DFT results

According to ωB97M-V//ωB97X-D3(BJ), gaseous HfCp(OH)2⁻ (anion of: (cyclopentadienyl)dihydroxohafnium) has a ground-state spin multiplicity of 1.
According to ωB97M-V//ωB97X-D3(BJ), the gas-phase dissociative ionization e⁻ + GaMe(SiMe3) → GaMe + SiMe3⁺ + 2 e⁻ (remark: not checked against measurements) has a thermochemical threshold energy at 0 K of 7.27 eV.
According to ωB97M-V/SMD//B3LYP-D4 with 12 explicit outer waters plus a DLPNO-CCSD(T) correction found without them, the aqueous equilibrium [Sn(OH)6]²⁻ + C2H2O4 ⇌ [Sn(C2O4)(OH)4]²⁻ + 2 H2O (ligand, in any protonation state: oxalate) (remark: not checked against measurements, and ωB97M-V/SMD's mean absolute error on binding constants is 1.8 log units) has a log10 of the equilibrium constant at 25 °C of 16.9.
At the r²SCAN+rVV10 level, a free-standing (11-20) film of 6 cation layers cut from α (corundum, R-3c) Al2O3 (indexed on a 4.8 × 4.8 × 13.0 Å cell, with 2 H2O taken up on each face per 36 Å² cell) (remark: the same calculation in HSE06 missed its lab check; sensitive to the arrangement of H; the k-mesh can miss a band edge) shows an ionisation energy (from the bulk band edge, mean of both faces) of 6.50 eV.
At the transition-state theory on r²SCAN+rVV10 (no better than guessing on published processes) level, the initial uptake of HfCl4 after the inhibitor 2,2,6,6-tetramethyl-3,5-heptanedione (enol) (100 Pa; a layer with a one-molecule gap in each cell wherever it stays) on pair of bare Ru(0001) and, as its reference, amorphous HfO2 with 6.7 OH/nm² (p_precursor = 10 Pa) (remark: this method missed its lab check on sticking probabilities; first steps on ideal surfaces, not a film's selectivity; one patch of a glass that a learned potential made; this approach missed its lab check on selectivity; uptake on Ru(0001) is rough) shows a log10 of the uptake rate on Ru(0001) over that on HfO2 (150 °C) of 0.0.
According to PBE0-D3(BJ)//ωB97X-D3(BJ), the gas-phase dissociation Ni(C2Me2)(CO)2 → Ni(C2Me2)(CO) + CO (C2Me2: 2-butyne) (remark: not checked against measurements) has a bond dissociation energy at 0 K of 1.71 eV.
According to rev-vdW-DF2//r²SCAN+rVV10, the etch step *AlF2 + *F → AlF3(g) (the Al is an adatom, and takes F from the terrace) on NiAl(110) with 9.7 F per nm² on its terrace (0.92 nm² cell) (remark: not checked against measurements) has a reaction energy (to the adsorbed product in its lowest form found) of -1.02 eV.
At the PBEsol ΔSCF on HSE06 geometries level, a Y atom (bonded to 6 O at 2.13 to 2.67 Å; 0.5 Å into the amorphous Y2O3 from the interface) in a stack of amorphous Y2O3 film on amorphous SiO2 (remark: atoms' shifts narrowly missed their lab check; one small model of the interface) shows a core-level Y 3d binding-energy shift (relative to the mean line inside the amorphous Y2O3) of 0.89 eV, an initial-state part of the Y 3d shift (relative to the mean line inside the amorphous Y2O3) of 0.75 eV and a final-state (screening) part of the Y 3d shift (relative to the mean line inside the amorphous Y2O3) of 0.14 eV.
At the HSE06 on r²SCAN geometries level, the O atom (of those within 4 Å) whose 1s level changes most at an O vacancy holding one H (charge +1) in amorphous gallium zinc oxide with an atomic Ga:Zn ratio of 5:1 (remark: such values missed their lab check; a learned potential made the glass; some sites include a lasting rearrangement of the glass) shows a size of the quadrupole coupling C_Q of ¹⁷O (mean over 6 sites) of 5.18 MHz, a size of the quadrupole coupling C_Q of ¹⁷O (lowest of 6 sites) of 4.05 MHz, a size of the quadrupole coupling C_Q of ¹⁷O (highest of 6 sites) of 6.13 MHz and a scatter (1σ) of the size of the quadrupole coupling C_Q of ¹⁷O (over 6 sites) of 0.68 MHz.
At the scalar-relativistic ωB97M-V level, a pair of neutral F and Mg atoms in vacuum (lowest-lying state found, central collision (b = 0), energy in the centre-of-mass frame) (remark: not checked against measurements) shows a distance of closest approach (at 1000 eV) of 0.3152 Å and a distance of closest approach (at 3000 eV) of 0.1839 Å.
At the RPBE//rev-vdW-DF2 level, the C(CH3)(O)CHCHCHCH ring adsorbed on Ru(0001) (remark: the same calculation in rev-vdW-DF2 missed its lab check) shows a formation energy (against CH4(g), H2O(g) and H2(g)) of 7.37 eV.
At the r²SCAN+rVV10 level, a freestanding ZrO2 membrane with (110) faces and 8 cation layers, derived from the monoclinic P21/c polymorph (HF uptake: 3 per 39 Å² per face) (remark: not checked against measurements) shows a surface stress along the cell's 5.29 Å edge (positive if tensile) of 0.68 N/m, a surface stress perpendicular to the cell's 5.29 Å edge (positive if tensile) of 0.00 N/m and a magnitude of the shear surface stress along the cell's 5.29 Å edge of 0.21 N/m.
At the DD-PBE0 on HSE06 geometries level, F on O's site next to F on O's site in α-quartz SiO2 [P3221] (charge -1, spin 1/2, about C1 symmetry, nucleus: O with 2 Si at 1.58 to 1.70 Å, 1.7 Å from the atom with the most spin) (remark: this charge is never the stable one) shows an isotropic ¹⁷O hyperfine coupling a of -97.3 MHz, an axial ¹⁷O hyperfine coupling b (A∥ = a + 2b) of -6.92 MHz, a quadrupole coupling eQVzz/h of ¹⁷O of -5.44 MHz and a net spin on the atom (in its Voronoi cell) of 0.059 electrons.
According to TASK, an As dangling bond (back-bonds to one As, one Ga and one In) near Al2O3 on In0.5Ga0.5As(001) with an As-terminated surface (1.3 Å from interface 2 on the In0.5Ga0.5As side, bottom As-terminated In0.5Ga0.5As(001) surface in contact with Al2O3) (remark: one site in one model; shallow levels aren't counted) has a stable charge across the gap of In0.5Ga0.5As of -1 e.
According to rev-vdW-DF2//r²SCAN+rVV10, the etch step *IrF4 + *F → IrF5(g) (the Ir is an adatom, and takes F from the terrace) on Ir(111) with 3.9×10¹⁴ F/cm² on its terrace (lateral cell area of 1.02 nm²) (remark: not checked against measurements) has a reaction energy (to the adsorbed products, before desorption) of 0.28 eV and a reaction energy (to the adsorbed product in its lowest form found) of 0.22 eV.
At the ωB97X-D3(BJ) level, gaseous VMe4⁻ (triplet, anion of: tetramethylvanadium) shows a zero-point energy of 3.685 eV.
At the transition-state theory with Eckart tunneling on PBE0-D3(BJ)//ωB97X-D3(BJ) level, the gas-phase ligand-exchange reaction MoCl4 + Si2H6 → MoHCl3 + SiH3SiH2Cl (remark: not checked against measurements) shows a log10 of the rate constant in cm³ molecule⁻¹ s⁻¹ (100 °C, high-pressure limit) of -25.8, a log10 of the rate constant in cm³ molecule⁻¹ s⁻¹ (200 °C, high-pressure limit) of -23.2, a log10 of the rate constant in cm³ molecule⁻¹ s⁻¹ (300 °C, high-pressure limit) of -21.6 and a log10 of the rate constant in cm³ molecule⁻¹ s⁻¹ (400 °C, high-pressure limit) of -20.4.
According to r²SCAN+rVV10, a neutral As atom on Si's site in Si(001)-(2×1):H at an in-plane strain of +3.0% (2.51 nm² slab cell) has a mean length of the As atom's bonds to the host (in the sixth atomic layer) of 2.45 Å, a mean length of the As atom's bonds to the host (in the ninth atomic layer) of 2.45 Å and a mean length of the As atom's bonds to the host (in the top atomic layer, without that site's H) of 2.45 Å.
At the scalar-relativistic CCSD(T) level, an isolated pair of neutral Ne and Lu atoms (lowest electronic state found, relative to the separate atoms) (remark: not checked against measurements) shows an interaction energy (1.3 Å apart) of 21.37 eV, an interaction energy (1.4 Å apart) of 13.90 eV, an interaction energy (1.5 Å apart) of 9.018 eV, an interaction energy (1.6 Å apart) of 5.863 eV, an interaction energy (1.8 Å apart) of 2.565 eV and an interaction energy (2 Å apart) of 1.243 eV.
According to r²SCAN with semicore states, an O atom (bonded to 2 In, 1 Ga and 1 Zn at 1.82 to 2.27 Å) in a-In–Ga–Zn–O with cation ratio In:Ga:Zn = 1:1:2 (pristine, quenched model 2) (remark: such values missed their lab check; a learned potential made the glass) has a quadrupole coupling C_Q of ¹⁷O of -3.06 MHz.
According to CCSD(T)//ωB97X-D3(BJ), the gas-phase ion-pair formation e⁻ + SiMe2(CF3) → SiMe2⁺ + CF3⁻ + e⁻ (remark: not checked against measurements) has a thermochemical threshold energy at 0 K of 8.77 eV.
According to DFT (r2SCAN), a free-standing 0.46 nm diameter [100] nanowire of tetragonal WSi2 [I4/mmm, #139] (W2Si2 per period, 4 atoms in total) (remark: the relaxation wasn't fully converged; magnetic here, unlike the bulk, perhaps spuriously; functionals differ widely on its moments) has a largest atomic magnetic moment of 0.51 μB, a lowest atomic magnetic moment (negative if opposed to the largest) of 0.06 μB and a net sum of the atomic magnetic moments (per 4-atom cell) of 1.14 μB.
According to r²SCAN+rVV10, the reaction P(SiH3)3(g) + Cl* → P(SiH3)2* + SiH3Cl(g) (exchange with a surface group; the two bonds swap partners) at a surface Si atom on Si(110) surface with Cl termination (1.25 nm² slab cell) (remark: not checked against measurements; includes the strain of a crowded layer; the saddle may be that of another motion) has an activation barrier (from the adsorbed state) of 3.54 eV, a transition-state energy (relative to the separated reactants) of 3.17 eV, a reverse barrier (from the adsorbed products) of 2.84 eV and an overall barrier (largest rise from any state to a later one, desorption included) of 3.54 eV.
According to scalar-relativistic MP2, a pair of neutral W and Tl atoms in vacuum (lowest-lying state found, central collision (b = 0), energy in the centre-of-mass frame) (remark: not checked against measurements) has a distance of closest approach (at 300 eV) of 1.026 Å.